Calculated properties

r2SCAN+rVV10 gives the reaction Ru(EtCp)2 → C14H17Ru* + H* (by C-H scission; Ru(EtCp)2 = bis(ethylcyclopentadienyl)ruthenium) on a-WO3 surface (4.1 OH nm⁻²) representing the native oxide of tungsten (1.46 nm² cell) (remark: an unconfirmed saddle; one patch of a glass that a learned potential made) a lower bound on the transition state's imaginary frequency of 850 cm-1. r2SCAN+rVV10 predicts that the reaction O-SiHCl2* + H2O → O-SiHCl(OH)* + HCl (co-reactant's ligand exchange; following O-H* + SiHCl3 → O-SiHCl2* + HCl; the grafted Si is bonded to one O of the surface) on α-cristobalite SiO2(101) with 4.9 single Si-OH groups per nm² (1.63 nm² cell) (remark: the saddle covers only part of the step) has a lower bound on the transition state's imaginary frequency of 102 cm-1. r2SCAN+rVV10 predicts that the reaction Ru(C6H6)(chd) → Ru(C6H6)* + chd (Ru(C6H6)(chd) = (benzene)(1,3-cyclohexadiene)ruthenium) on amorphous TiO2 with 4.1×10¹⁴ OH/cm² (1.46 nm² cell) (remark: its electronic state is in doubt; one patch of a glass that a learned potential made) has a lower bound on the transition state's imaginary frequency of 63 cm-1. r2SCAN+rVV10 gives the reaction NH2* + Hthd → thd* + NH3 (Hthd = 2,2,6,6-tetramethyl-3,5-heptanedione (enol)) on a-Si3N4 surface bearing 4.3 NH2 groups and 4.3 NH groups per nm² (2.33 nm² cell) (remark: one patch of a glass that a learned potential made; the slab has a lower form) a lower bound on the transition state's imaginary frequency of 137 cm-1 and a zero-point correction to the transition-state energy (relative to the separated reactants) of 0.05 eV. r2SCAN+rVV10 gives the etch step (*Si)(*SiH)2SiH + H2O(g) + H2O(g) → (*Si)(*SiH)SiH(OH) + *SiH2 + H2O(g) (H2O breaking the Si-Si chain bond, with a second H2O as the proton's relay) on H-terminated Si(110) (one H per surface Si atom) (1.25 nm² cell) a lower bound on the transition state's imaginary frequency of 489 cm-1. r2SCAN+rVV10 predicts that the etch step *NH + HBr(g) → Br (on 1 Al) + *NH-H (HBr splitting its H-Br bond) on (10-10) face of AlN with one F adsorbed on each topmost Al site and one H on each topmost N site (0.93 nm² cell) (remark: so low a frequency is only rough) has a lower bound on the transition state's imaginary frequency of 163 cm-1. r2SCAN+rVV10 predicts that the etch step (*Ge)(*GeH)(*Si)Si(OH) + H2O(g) + H2O(g) → (*GeH)(*Si)Si(OH)2 + *GeH + H2O(g) (H2O breaking the Si-Ge back bond, with a second H2O as the proton's relay) on (2×1)-reconstructed Si0.5Ge0.5(100) surface with each dimer atom terminated by one hydrogen atom (at the Si that starts bonded to O at 1.66, Si at 2.36, Ge at 2.40 and Ge at 2.47 Å, whose 2.40 Å bond breaks, 1.22 nm² cell) (remark: one random arrangement of the alloy) has a lower bound on the transition state's imaginary frequency of 773 cm-1. r2SCAN+rVV10 predicts that the reaction Ru(PhEt)(Et-chd) → Ru(PhEt)* + Et-chd (Ru(PhEt)(Et-chd) = (1-ethyl-1,4-cyclohexadiene)(ethylbenzene)ruthenium) on Cu2O(100) with 5.6 bridging OH/nm² (model of native copper oxide) (1.43 nm² cell) has a lower bound on the transition state's imaginary frequency of 28 cm-1.